## Cu3La6O16Sr2Ti (Cmmm)
r2SCAN results
nearest neighbours (Cu–O): 1.90 Å
nearest neighbours (Ti–O): 1.90 Å
nearest neighbours (La–O): 2.29 Å
nearest neighbours (Sr–O): 2.61 Å

## K2PaNpN4 (P2/m)
r2SCAN results
magnetisation: 0.17 T

## zinc manganese oxide (Zn2MnO3) (Cc)
r2SCAN+U results
mean Bader charge (Zn): 1.27 e
mean Bader charge (Mn): 1.44 e
mean Bader charge (O): -1.33 e

## La-Pd-Sn compound LaPdSn2 (Cmcm)
r2SCAN results
interband ε2 (3 eV): 14
interband ε2 (5 eV): 8.7

## Mg-Pt-In compound Mg2Pt2In (Immm)
r2SCAN results
mean Bader charge (Mg): 1.61 e
mean Bader charge (Pt): -1.79 e
mean Bader charge (In): 0.38 e

## (C4H4N2)(C2I2F4) (P-1)
r2SCAN+rVV10 results
bulk modulus: 12 GPa

## Rb2UO2Se2 (C2/m)
r2SCAN+rVV10 results
electron effective mass: 9.50 electron masses

## BaHS2Sc (P4/mmm)
r2SCAN shifted to the HSE06 gap results
refractive index at 589 nm (across c): 2.75
refractive index at 589 nm (along c): 2.30

## sodium thallium iodide (Na3Tl5I8) (R-3m)
r2SCAN+rVV10 results
mean Bader basin volume (Na): 10.7 Å³
mean Bader basin volume (Tl): 33.3 Å³
mean Bader basin volume (I): 52.7 Å³

## chromium nitride (CrN) (P6_3/mmc)
r2SCAN results
interband ε2 (0.5 eV): 16
interband ε2 (0.75 eV): 15
interband ε2 (1 eV): 17
interband ε2 (1.25 eV): 15
interband ε2 (1.5 eV): 16
interband ε2 (2 eV): 14

## cesium dysprosium yttrium sulfide (Cs3DyY2S6) (C2/m)
r2SCAN+rVV10 results
nearest neighbours (Dy–S): 2.76 Å
nearest neighbours (Y–S): 2.77 Å
nearest neighbours (Cs–S): 3.46 Å

## Co-Ir compound CoIr3 (C2/m)
r2SCAN results
volume: 14 Å³ per atom